crystal & case & theory & remark & result \\
\hline
elementary step SiH2I2* → SiHI2* + H* on δ-phase Ni2Si(100) in the b < a < c axis setting (Ni termination) with I pre-adsorbed at 5.7 per nm² & 1.05 nm² cell & rev-vdW-DF2 & this method missed its lab check on clean surfaces' barriers & reverse Ea relative to isolated adsorbed products 0.63 eV; transition-state energy relative to the gas-phase reactant -0.91 eV; ETS(covered) − ETS(clean), both relative to the gas phase 1.56 eV \\
the reaction CH3CH2OH* → CH3CHOH* + H* on Ru(0001) precovered with 1.9 (MeCp) per nm² & 1.59 nm² cell & RPBE//rev-vdW-DF2 & - & reverse Ea relative to isolated adsorbed products 0.84 eV \\
the reaction HCOOH* → COOH* + H* on Ir(211) precovered with 1.6 acac per nm² & 1.82 nm² cell, acac: acetylacetonate & r2SCAN+rVV10//rev-vdW-DF2 & the same calculation in rev-vdW-DF2 missed its lab check on clean surfaces' barriers; the layer has a lower arrangement that the search missed; counts from the reactant's rearranged layer; the top may be too high, as its layer is in a higher form than the reactant's; the search may have missed a lower arrangement of the layer & reverse Ea relative to isolated adsorbed products 1.59 eV \\
bond scission step SiH3CH3* → SiH2CH3* + H* on the Co/Si-terminated (100) facet of CoSi decorated with Co adatoms at 20.5 nm⁻² & 1.17 nm² cell & rev-vdW-DF2 & this method missed its lab check on clean surfaces' barriers; an adsorbed state may be short-lived; only an estimate, as no saddle converged & reverse Ea relative to isolated adsorbed products 0.72 eV \\
dissociation step SiH3N(CH3)2(a) → N(CH3)2(a) + SiH3(a) on the Si-terminated NbSi2(10-12) slab with extra Si preadsorbed at an areal density of 13.7 nm⁻² & 1.53 nm² cell & optB88-vdW//rev-vdW-DF2 & the same calculation in rev-vdW-DF2 missed its lab check on clean surfaces' barriers; the surface itself rearranges; the layer rearranges into a higher form than its reference, and a lower one may exist; the layer has a lower arrangement that the search missed & reverse Ea relative to isolated adsorbed products 1.15 eV \\
bond scission SiH2I2* → SiHI2* + H* on Ru/Si-terminated CsCl-structure RuSi(110) bearing 6.2 coadsorbed CO per nm² & 0.97 nm² cell & optB88-vdW//rev-vdW-DF2 & the same calculation in rev-vdW-DF2 missed its lab check on clean surfaces' barriers & reverse Ea relative to isolated adsorbed products 1.06 eV; transition-state energy relative to the gas-phase reactant -0.43 eV \\
the reaction CH3CH2I* → CH2CH2I* + H* on Mo(110) precovered with 2.9 (CH3)3CN per nm² & 1.75 nm² cell & r2SCAN+rVV10//rev-vdW-DF2 & the same calculation in rev-vdW-DF2 missed its lab check on clean surfaces' barriers; an adsorbed state may be short-lived; the barrier may be too high, as the path starts above the reactants' lowest state; the path may rise further; only an estimate, as no saddle converged; further bonds break past the saddle & reverse Ea relative to isolated adsorbed products 1.03 eV \\
O2* → 2 O* on acac-precovered Rh(211) (1.7 acac/nm²) & 1.78 nm² cell, acac: acetylacetonate & r2SCAN+rVV10//rev-vdW-DF2 & the same calculation in rev-vdW-DF2 missed its lab check on clean surfaces' barriers; the slab's lower magnetic state isn't used & reverse Ea relative to isolated adsorbed products 2.87 eV \\